According to transition-state theory on r²SCAN+rVV10 (no better than guessing on published processes), the initial uptake of tricarbonyl(trimethylenemethane)ruthenium after the inhibitor acetylacetone (enol) (100 Pa; a full layer wherever it stays) on bare Ru(0001) versus hydroxylated monoclinic ZrO2(-111), with 4.5 bridging OH per nm² (precursor at 10 Pa) (remark: this method missed its lab check on sticking probabilities; first steps on ideal surfaces, not a film's selectivity; this approach missed its lab check on selectivity; uptake on Ru(0001) is rough; uptake on ZrO2 may be too low) has a lg of the substrate-to-substrate uptake rate ratio, Ru(0001) divided by ZrO2, T = 150 °C of 32.3, a lg of the substrate-to-substrate uptake rate ratio, Ru(0001) divided by ZrO2, T = 250 °C of 26.0 and a lg of the substrate-to-substrate uptake rate ratio, Ru(0001) divided by ZrO2, T = 350 °C of 21.8.